Calculated properties

hydroxylated (101) face of α-cristobalite SiO2 with 4.9 OH nm⁻² present as single silanols, band of the symmetric C-H stretch of CH3 bonded to N (4 modes per cell) at the reacting site before the step O-Hf(C5H5)(NMe2)2* → O-HfH(C5H5)(NMe2)* + MeN=CH2 (earlier: HfCp(NMe2)3 binds at O-H and loses NMe2 as HNMe2), cell area 1.6 nm² / r²SCAN+rVV10 (remark: not checked against measurements) / infrared intensity per cell for polarization perpendicular to the surface 41 km/mol